Within r2SCAN+rVV10, the ligand transfer F* + SiHCl(CH3)2 → H* + SiFCl(CH3)2, which hands H to a top Si atom (originally bonded to 3 O and 1 F) on amorphous SiO₂ film surface carrying 4.1 fluorine atoms per nm² (1.45 nm^2 surface supercell) (remark: one patch of a glass that a learned potential made; the surface is metastable, as it has a lower form) is found to have a Bader charge of the reacting F atom at the transition state of -0.90 e and a Bader charge of the reacting H atom at the transition state of -0.74 e.
Within HISS, an O vacancy with 2 H atoms added near the interface between SiO₂ and GaN(1-100) (in the amorphous SiO₂, 0.7 Å away from interface 1) (remark: one site in one model; includes a wider rearrangement of the stack; not checked against measurements) is found to have a binding energy (positive if bound) relative to 2 free H atoms (charge +2 before and after) of 7.66 eV and a binding energy (positive if bound) relative to 2 free H atoms (Fermi level at mid-gap of GaN) of 5.73 eV.
Those unreacted O-H bonds that were held in place (4 per cell) around the step O-H* + HfCp2Cl2 → O-Hf(C5H5)2Cl* + HCl on hydroxylated m-HfO₂(-111) surface (OH coverage: 2.3 nm⁻² terminal, 2.3 nm⁻² bridging) (supercell cross-section 1.3 nm²) was studied in finite-field PBEsol (remark: not checked against measurements; other bonds also changed, which the equation doesn't show; each bond is taken as a local mode), where its summed infrared intensity of their stretches (before the step, field normal to the surface) equals 89 km/mol.
Within DFT-HSE06, an oxygen vacancy close to the Si(001)–SiO₂ interface in structural model 3 (interface 1, depth 4.2 Å into a-SiO₂, 2 silicon neighbors) (remark: one site in one model; this method missed its lab check) is found to have an isotropic Si-29 hyperfine coupling of the atom with the most spin (charge state +1) of -1118.0 MHz.
Within vdW-DF2, OH on Co(0001)-(1×1)-H with H in fcc hollow sites (molecular adsorption, coverage 1.19 nm⁻²) (remark: not checked against measurements; at best metastable, as a reacted form is lower in r2SCAN+rVV10; a bond of the surface opens) is found to have an adsorption energy (negative if bound) of -1.92 eV.
Within DFT-HSE06, an O vacancy near the interface of amorphous La2O3 on amorphous SiO2 (1.5 Å into the amorphous SiO2 from interface 2, at a site bonded to 1 La + 2 Si) (remark: one site in one model; includes a wider rearrangement of the stack; not converged with the cell's size; this method missed its lab check) is found to have a transition level above valence band of amorphous SiO2 (+1/0) of 4.80 eV and a transition level below conduction band of amorphous SiO2 (+1/0) of 2.67 eV.
Within DFT-r2SCAN, an In atom (with a share of the trapped electrons; neighbours O at 2.09, 2.13, 2.15 and 2.62 Å; nearest metal In at 2.88 Å; 3.48 Å from the defect) at interstitial H (charge -1; as a hydroxyl; nearest metals Ga at 2.5 Å, In at 2.6 Å, In at 2.7 Å, In at 3.0 Å and In at 3.2 Å) in amorphous mixed oxide of indium, gallium and zinc in the atomic proportions 2:3:1 (remark: a learned potential made the glass; it may ionize in a larger cell; metals trap two of the electrons, and in HSE06 such forms are almost never as stable as charge +1) is found to have a gain of s electrons in the atom's sphere (relative to the same atom without the defect) of 0.16.
the reaction RuOF4* → RuOF3* + F* on Ru(0001) precovered with 4.9 C2H5 per nm² (1.02 nm² cell) was studied in harmonic transition-state theory on rev-vdW-DF2 (remark: this method missed its lab check on clean surfaces' barriers; the layer has a lower arrangement that the search missed; the layer rearranges into a higher form than its reference, and a lower one may exist; the search may have missed a lower arrangement of the layer; the barrier may be far too high, as the top wasn't joined to the reactant; any barrier to entering the layer is left out; no saddle, as the path falls straight to the products; may be too fast, as any rise to the separated fragments isn't counted), where its log10 of the reaction probability per collision from the gas (300 °C, if the layer doesn't block it) equals 0.0.